Computed values

When BBaRh(101) surface (space group P4/nmm) (film 10.8 angstroms in thickness) is calculated with DFT-LDA (remark: doubtful), the density of states within about 0.2 eV of the Fermi energy is 0.742 states/eV per atom.